{"formula": "rhombohedral Mo₂W₃Nb₂ (10-17)", "sg": "R-3m", "case": "top layer Mo2W3Nb2, then Mo2W3Nb2", "xc": "r2SCAN", "surface energy [J/m²]": 3.09}
{"formula": "cubic PdSc (111)", "sg": "Pm-3m", "case": "top layer a half-occupied layer of Pd, then Sc", "xc": "r2SCAN", "surface energy [J/m²]": 1.46}